Computed values

At the detailed balance with unit sticking on r2SCAN+rVV10//rev-vdW-DF2 level, CH3OH on Al-terminated Ni2Al3(10-11) (remark: the same calculation in rev-vdW-DF2 missed its lab check on binding energies) shows a log10 of the desorption rate constant in s⁻¹ (200 °C) of 5.8, a log10 of the desorption rate constant in s⁻¹ (300 °C) of 7.5 and a log10 of the desorption rate constant in s⁻¹ (400 °C) of 8.7.